Simulation summary

anatase-type ZrO2 [I41/amd] | r2SCAN | electron effective mass 0.66 mₑ